{"compound": "the 180° domain wall on (10-10) in wurtzite Al0.954B0.046N", "system": "the zigzag inversion boundary IDB*, one random arrangement of 216 sites", "method": "r2SCAN+rVV10", "remark": "not checked against measurements", "wall energy [mJ/m²]": 245, "mean barrier for the wall to move one step, held flat [mJ/m²]": 532}
{"compound": "gas-phase reaction Zr(MeCp)2Me(OMe) → Zr(MeCp)2HMe + HCHO", "method": "transition-state theory on CCSD(T)//PBE0-D3(BJ)", "remark": "not checked against measurements; the saddle lies below the separated products", "log10 of the high-pressure rate constant in s⁻¹ (200 °C)": -13.1, "log10 of the high-pressure rate constant in s⁻¹ (300 °C)": -8.6, "log10 of the high-pressure rate constant in s⁻¹ (400 °C)": -5.5}
{"compound": "polar orthorhombic HfO₂ (space group 29) with cation-site Yb at 12.5% and compensating O vacancies on 3.12% of the O sublattice", "system": "stress-free, one quasi-random Hf28Yb4O62 cell", "method": "PBEsol", "remark": "not checked against measurements", "Hill bulk modulus [GPa]": 206, "Hill shear modulus [GPa]": 89}
{"compound": "Si(110) surface with H termination", "system": "reaction H* + H* → H2(g) (recombinative desorption) at two bonded surface atoms (Ge-H and Ge-H), 1.25 nm² cell", "method": "RPBE//r2SCAN+rVV10", "remark": "not checked against measurements; other bonds change too; the surface rearranged as it relaxed", "reaction energy (to the separated products) [eV]": 1.01, "reaction energy (to the adsorbed products, before desorption) [eV]": 1.07, "desorption energy of the gaseous product [eV]": -0.07}
{"compound": "Si₃Ge (P-4m2) containing 1.5×10²¹ In atoms/cm³ in place of 12.5% of the Ge atoms", "system": "ordered alloy, periodic array of neutral dopants, at the undoped r2SCAN lattice, no spin-orbit coupling", "method": "LAK on r2SCAN geometries", "remark": "the same calculation in HSE06 missed its lab check", "optical effective mass along c (undoped host with as many holes in rigid bands) [m_e]": 0.390, "optical effective mass perpendicular to c (undoped host with as many holes in rigid bands) [m_e]": 0.388}
{"compound": "In_Mo point defect in suspended monolayer 2H-MoSe₂", "method": "HSE06", "remark": "the spin is unsure; may be a broken-symmetry spin state; such sites, shapes and spins missed their lab check", "net spin moment (charge -1) [μB]": 2}
{"compound": "Li2MgTl", "space_group": "Fm-3m", "system": "r2SCAN structure", "method": "r2SCAN + Boltzmann transport with a constant mean free path", "remark": "not checked against measurements", "transverse orbital magnetoresistance Δρ/ρ (averaged over three axes, with field times mean free path at 100 T nm) [%]": 0.67, "transverse orbital magnetoresistance Δρ/ρ (averaged over three axes, with field times mean free path at 1000 T nm) [%]": 28, "longitudinal orbital magnetoresistance Δρ/ρ (averaged over three axes, with field times mean free path at 100 T nm) [%]": 0.42, "longitudinal orbital magnetoresistance Δρ/ρ (averaged over three axes, with field times mean free path at 1000 T nm) [%]": 15}
{"compound": "O vacancy with added N near the amorphous Al₂O₃/amorphous InGaZnO₄ interface", "system": "2.4 Å into the amorphous InGaZnO4 from interface 1", "method": "TASK", "remark": "one site in one model; a metastable level in HSE06; the glass itself may hold the carrier; the same calculation in HSE06 missed its lab check", "transition level above valence band of amorphous InGaZnO4 (0/-1) [eV]": 0.75}
{"compound": "dissociative electron attachment to gas-phase BH₂F yielding H⁻ and BHF", "method": "CCSD(T)//ωB97X-D3(BJ)", "remark": "not checked against measurements", "thermochemical threshold energy at 0 K [eV]": 3.73}
{"compound": "F* on Co(0001) with 1 ML H* in fcc hollows", "system": "coverage 1.19 per nm²", "method": "RPBE", "remark": "not checked against measurements; at best metastable, as a reacted form is lower in r2SCAN+rVV10", "adsorption energy (negative if bound) [eV]": -2.78, "adsorption energy (against half a free F2 molecule) [eV]": -1.79}
{"compound": "a-SiO₂ (4.1 OH/nm²)", "system": "reaction W(CO)6 → W(CO)5* + CO, 1.45 nm² cell, gas at 10 Pa", "method": "transition-state theory on r2SCAN+rVV10", "remark": "this method missed its lab check on sticking probabilities; one patch of a glass that a learned potential made; the slab has a lower form", "log10 of the net rate per site in s⁻¹, ignoring competing reactions (150 °C)": -8.3, "log10 of the net rate per site in s⁻¹, ignoring competing reactions (250 °C)": -6.9, "log10 of the net rate per site in s⁻¹, ignoring competing reactions (350 °C)": -5.8, "log10 of the net rate per site in s⁻¹, ignoring competing reactions (450 °C)": -5.1}
{"compound": "Y substituting for Hf at the 180° domain wall on (110) in ferroelectric orthorhombic (Pca2_1) Hf₀.₅Zr₀.₅O₂", "system": "with the tetragonal pattern reversed and the polar layers in register, cations ordered in planes that alternate along c, charge -1, defect at (0.5, 0.5, 0) of the non-polar parent's cell, one defect per 74 Å² of wall", "method": "LDA on r2SCAN+rVV10 geometries", "remark": "not checked against measurements; uncorrected for its images' field, which can attract the wall", "binding energy to the wall (positive if they attract) [eV]": 0.106, "size of its energy difference between the two domains [eV]": 0.000}
{"compound": "one Li atom on free-standing pristine hexagonal bilayer SiO2", "system": "at the transition state for passing through", "method": "r2SCAN+rVV10", "distance from the sheet's mid-plane [Å]": 0.78, "Bader charge of Li [e]": 0.47, "Hirshfeld moment of Li [μB]": 0.29, "net spin moment [μB]": 1, "shortest Li-O distance [Å]": 2.24, "shortest Li-Si distance [Å]": 2.68}
{"compound": "polar orthorhombic (Pca21) ZrO2 with Ga on 3.12% of the cation sites and Nb on 3.12% of the cation sites", "system": "stress-free, one quasi-random Zr30GaNbO64 cell", "method": "r2SCAN+rVV10", "mean static permittivity (at fixed strain)": 25.9, "static permittivity along the long axis a (at fixed strain)": 21.6, "static permittivity along b (at fixed strain)": 27.9, "static permittivity along the polar axis c (at fixed strain)": 28.4}
{"compound": "AlN (wurtzite), Zr content 6.25% of cation sites, compensating cation vacancies 2.08% of cation sites", "system": "(0001) film at +1% biaxial strain, one quasi-random Al44Zr3N48 cell", "method": "HSE06 on r2SCAN+rVV10 geometries", "remark": "this method missed its lab check", "calculated band gap (counting any defect levels) [eV]": 3.73}
{"compound": "β-Si3N4", "space_group": "P63/m", "system": "interstitial Fe, charge -2, spin 1, about Cs symmetry, nucleus: Si with 4 N at 1.71 to 1.79 Å and 1 Fe at 2.35 Å, 2.35 Å from the atom with the most spin", "method": "HSE06", "remark": "the isotropic part lacks core polarization", "principal ²⁹Si hyperfine value (smallest in size) [MHz]": 4.38, "principal ²⁹Si hyperfine value (middle in size) [MHz]": 5.38, "principal ²⁹Si hyperfine value (largest in size) [MHz]": 5.87}
{"compound": "individual Rh ad-atom on Rh(111) whose topmost layer has one in four atoms replaced by Cu", "method": "transition-state theory on PBEsol", "remark": "not checked against measurements; the added element's arrangement is assumed", "rate per path of hopping in the easiest direction (25 °C) [s⁻¹]": 2.5e+06, "rate per path of hopping in the easiest direction (100 °C) [s⁻¹]": 3.9e+07, "rate per path of hopping in the easiest direction (250 °C) [s⁻¹]": 8.8e+08, "rate per path of hopping in the easiest direction (400 °C) [s⁻¹]": 5e+09}
{"compound": "amorphous InGaZnO_x (In/Ga/Zn molar ratio 10/1/1)", "system": "In atom (bonded to 6 O; 3.05 Å from the defect) at an O vacancy holding two H (charge 0; as two H on metals; the missing O was bonded to 4 In; nearest metals In at 2.1 Å, In at 2.2 Å, In at 2.3 Å, In at 2.3 Å and In at 3.4 Å)", "method": "HSE06 on r2SCAN geometries", "remark": "such values missed their lab check, which had only other elements; a learned potential made the glass", "quadrupole coupling C_Q of ¹¹⁵In [MHz]": 259}
{"compound": "gas-phase reaction Si(CH3)3(NHSi(CH3)3) + SiCl(OSiH3)3 → SiCl(CH3)3 + Si(CH3)3(NHSi(OSiH3)3)", "system": "second reactant: a molecular model of a chloride; surface modeled: silica", "method": "PW6B95-D3(BJ)//ωB97X-D3(BJ)", "remark": "not checked against measurements; part of the path wasn't followed, so the barrier may be higher", "activation enthalpy at 298 K (from separated reactants, singlet path) [kJ/mol]": 61.2}
{"compound": "Cu", "space_group": "Fm3̄m", "system": "cleavage on the (110) plane, cut between atomic planes 1.26 Å apart", "method": "r2SCAN", "density of broken bonds [per nm²]": 66.5, "longitudinal elastic stiffness along the plane's normal [GPa]": 264}
{"compound": "Ir_Mo point defect in suspended monolayer 2H-MoS₂", "method": "rev-vdW-DF2", "most stable charge with Fermi level in mid gap [e]": 0.00}
{"compound": "Sc-substituted wurtzite GaN (25% cation-site substitution)", "system": "(0001) film at -2% biaxial strain, one quasi-random Ga36Sc12N48 cell", "method": "r2SCAN+rVV10", "volume per cation site [Å³]": 23.45, "c/a ratio": 1.650, "mean internal parameter u": 0.3757, "mean in-plane stress (positive if tensile) [GPa]": -7.2}
{"compound": "isolated Nb atom on unsupported graphene with a carbon divacancy", "method": "RPBE on r2SCAN+rVV10 geometries", "remark": "not checked against measurements; leaving the opening costs more", "barrier to pass through the sheet from where it lands [eV]": 2.28}
{"compound": "gaseous RuCl2(CO)", "system": "name: carbonyldichlororuthenium", "method": "ωB97M-V without VV10//ωB97X-D3(BJ)", "dipole moment [D]": 0.07}
{"compound": "C + Hf system (two neutral atoms in free space)", "system": "lowest electronic state found, positive if the Hf end is positive", "method": "scalar-relativistic r2SCAN", "dipole moment (0.5 Å apart) [D]": 0.45, "dipole moment (0.6 Å apart) [D]": 0.97, "dipole moment (0.7 Å apart) [D]": -0.57, "dipole moment (0.8 Å apart) [D]": 0.22, "dipole moment (0.9 Å apart) [D]": 1.59, "dipole moment (1 Å apart) [D]": -0.93}
{"compound": "the aqueous cleavage of the Si-O bond of Si(OH)2-O in the ring Si(OH)2O(SiH2O)3 (a cluster model of SiO2) by HF2⁻", "system": "3 further explicit waters, etchant at 1 mol/L, associative path", "method": "r2SCAN-D4/SMD//B3LYP-D4", "remark": "this method missed its lab check; the change with temperature is unreliable", "log10 of the Eyring rate per bond in s⁻¹ (80 °C, 1 mol/L of etchant)": 5.7}
{"compound": "amorphous InGaZnO_x (In/Ga/Zn molar ratio 4/2/3)", "system": "O atom (bonded to 1 In and 2 Zn; 2.88 Å from the defect) at an O vacancy holding one H (charge -1; as H on metal; the missing O was bonded to 1 In, 1 Ga and 2 Zn; nearest metals In at 1.4 Å, In at 2.1 Å, In at 2.1 Å, Zn at 3.0 Å and Ga at 3.4 Å)", "method": "r2SCAN", "remark": "not checked against measurements; a learned potential made the glass; metals trap two of the electrons, and in HSE06 such forms are almost never as stable as charge +1; without the cell's charged background, about 0.2 eV higher per unit of positive charge; with the core hole its sign may differ", "initial-state O 1s binding-energy shift (relative to its element's mean in the defect-free film) [eV]": 0.06, "initial-state O 1s binding-energy shift (relative to the same atom without the defect) [eV]": -0.02}
{"compound": "Ti + Zn system (two neutral atoms in free space)", "system": "lowest electronic state found, relative to the separate atoms", "method": "scalar-relativistic PBE0", "remark": "not checked against measurements", "interaction energy (0.2 Å apart) [eV]": 11974.4, "interaction energy (0.25 Å apart) [eV]": 7271.5, "interaction energy (0.3 Å apart) [eV]": 4689.7, "interaction energy (0.35 Å apart) [eV]": 3197.2, "interaction energy (0.4 Å apart) [eV]": 2280.3, "interaction energy (0.45 Å apart) [eV]": 1631.1}
{"compound": "bare Mo(110)", "system": "surface Mo atom (bonded to 10 Mo, and to Cl of the adsorbate; level with the adsorbate-free surface's top heavy atom; one of 4 alike) beside the adsorbed product of the step BCl3 → BCl2* + Cl*, coverage 0.89 per nm²", "method": "r2SCAN on r2SCAN+rVV10 geometries", "remark": "the product may have lower forms", "Bader charge of Mo (ground state) [e]": 0.11, "Bader charge of Mo (with the core hole, counting its charge) [e]": -0.31, "range of the initial-state Mo 3d5/2 shifts over the like atoms (highest less lowest) [eV]": 0.08}
{"compound": "C", "space_group": "Fd3̄m", "system": "slip by 1/2[1-10] on (111), in the shuffle set, with 10×10²⁰ free holes per cm³", "method": "HSE06 on r2SCAN geometries", "remark": "not checked against measurements", "unstable stacking fault energy (also relaxed sideways) [mJ/m²]": 9477}
{"compound": "amorphous InGaZnO_x (In/Ga/Zn molar ratio 4/1/1)", "system": "In atom (bonded to 5 O and 1 H; to 6 O without the defect; 2.19 Å from the defect) at an O vacancy holding two H (charge +2; as one H on metal and a hydroxyl; the missing O was bonded to 3 In and 1 Ga; nearest metals In at 2.2 Å, In at 2.2 Å, In at 2.3 Å, Ga at 2.4 Å and In at 3.1 Å)", "method": "r2SCAN", "remark": "not checked against measurements; a learned potential made the glass; without the cell's charged background, about 0.2 eV higher per unit of positive charge; with the core hole its sign may differ", "initial-state In 1s binding-energy shift (relative to its element's mean in the defect-free film) [eV]": 0.29, "initial-state In 1s binding-energy shift (relative to the same atom without the defect) [eV]": 0.41}
{"compound": "diamond cubic Si", "space_group": "Fd-3m", "system": "interstitial O, charge 0, atom: Si with 4 Si at 2.32 to 2.36 Å, 3.0 Å from the defect", "method": "r2SCAN ΔSCF", "remark": "such values missed their lab check; one k-point can split like atoms by about 0.3 eV; the frozen core may make Si's shifts 10 to 20% too large", "core-level Si 2p binding-energy shift (relative to the perfect crystal) [eV]": -0.19, "initial-state part of the Si 2p shift (relative to the perfect crystal) [eV]": -0.20, "final-state (screening) part of the Si 2p shift (relative to the perfect crystal) [eV]": 0.01}